DFT results

Formula & Symmetry & System & Functional & Remark & E$_{form}$ [eV atom⁻¹] \\
\hline
skippenite (Bi$_2$Se$_2$Te) & R$\bar{3}$m, rhombohedral & freestanding sheet, 1 layer & DFT-LDA & doubtful: it includes the strain energy of another functional's geometry & -0.22 \\
monoclinic HfSnS$_2$Se$_2$ & Pm, monoclinic & - & rev-vdW-DF2 & doubtful: it includes the strain energy of another functional's geometry & -0.93 \\
Ca2TiSnO6 & R3 & - & r2SCAN meta-GGA & - & -2.95 \\
NbSeTe & P-3m1 & sheet, 1 layer & PET-MAD-S 1.6 (machine-learned potential) & doubtful: it includes the strain energy of another functional's geometry & -0.74 \\